Calculated properties

| Compound | Symmetry | Case | Method | Remark | E_form [eV atom⁻¹] | experiment |
|---|---|---|---|---|---|---|
| NaAgO | I4/mmm, no. 139 | starting from the I-4m2 structure | SevenNet-l3i5 (machine-learned potential) | - | -0.82 | - |
| Pb2HfSnO6 | P4mm, no. 99 | - | MACE-MPA-0 (machine-learned potential) | - | -2.13 | - |
| Al2TeSe | R3m, no. 160 | - | rVV10 | - | -0.52 | - |
| BaGe (barium monogermanide) | P63/mmc, no. 194 | hexagonal wurtzite as starting point | r2SCAN | - | 0.20 | - |
| YSc2InN4 | Cccm, no. 66 | - | PBE | doubtful: it includes the strain energy of another functional's geometry | -1.25 | - |
| Ba3TaTi2O9 | P4/mmm, no. 123 | - | PBEsol | doubtful: it includes the strain energy of another functional's geometry | -3.14 | - |
| CdHg4S5 | Imm2, no. 44 | - | PBEsol | - | -0.26 | - |
| Mg3Cd2O5 | R-3m, no. 166 | - | MACE-MPA-0 (machine-learned potential) | - | -2.11 | - |
| SbGa3AlP5 | R3m, no. 160 | - | PET-MAD-S 1.6 (machine-learned potential) | - | -0.33 | - |
| In4Ga3AlN8 | Pm, no. 6 | - | MACE-MPA-0 (machine-learned potential) | - | -0.31 | - |
| WMoS2Se2 | - | 2D sheet | PBEsol | doubtful: it includes the strain energy of another functional's geometry | -0.78 | - |
| cubic calcium titanium trioxide | Pm-3m, no. 221 | - | SevenNet-l3i5+D3(BJ) (machine-learned potential) | - | -3.17 | CaTiO3 (perovskite, Pnma): formation enthalpy -1661 kJ/mol (298.15 K) |
| Sr2Co2Zn5F18 | P-1, no. 2 | - | PBE+U | - | -2.88 | - |
| ReMoS2Se2 | P3m1 | - | PBE+D3(BJ) | - | -0.54 | - |
| Pb2Bi2Te5 | R3m, no. 160 | - | rev-vdW-DF2 | - | -0.25 | Pb2Bi2Te5 (P-3m1): formation enthalpy -225 kJ/mol |
| ZrW2Mo | P2/m, no. 10 | - | PET-OMat-S (machine-learned potential) | - | 0.07 | - |
| ScCrSi3 | Cmmm, no. 65 | - | PBE | - | -0.25 | - |
| CdMgGe2O6 | R3, no. 146 | - | PBE | - | -1.77 | - |
| BScN2 | P-4m2, no. 115 | - | LDA | doubtful: it includes the strain energy of another functional's geometry | -1.03 | - |
| Ag3Cu3Sn2 | Pmm2 | - | PBE+SOC | doubtful: it includes the strain energy of another functional's geometry | 0.13 | - |
| SmScFe4Si4 | Pma2, no. 28 | - | PBE | - | -0.57 | - |
| Mn2RuCo | Pmmm, no. 47 | - | PBE | doubtful: it includes the strain energy of another functional's geometry | 0.25 | - |
| SbNbTe4 | P-6m2, no. 187 | - | r2SCAN | doubtful: it includes the strain energy of another functional's geometry | -0.14 | - |
| MoAg | P-6m2, no. 187 | - | SevenNet-l3i5 (machine-learned potential) | - | 0.56 | - |
| AlGa3N2Sb2 | Cm | - | PBEsol | - | -0.10 | - |
| BaCaMg4As4 | P2/m, no. 10 | - | PBEsol | - | -0.92 | - |
| NbVN2 | P-6 | - | LDA | doubtful: it includes the strain energy of another functional's geometry | -1.52 | - |
| PrMn4Fe2Ge6 | Cmm2, no. 35 | - | PBE | - | -0.25 | - |
| NaLiGe2 | Imm2, no. 44 | - | PBE | doubtful: it includes the strain energy of another functional's geometry | 0.06 | - |
| Zn4S2SeTe | P3m1, no. 156 | - | LDA | - | -0.69 | - |
| Pt2GeSi | P21, no. 4 | - | r2SCAN | doubtful: it includes the strain energy of another functional's geometry | -0.40 | - |
| Au2TiMoO6 | P4/mmm | - | PBE | - | -1.25 | - |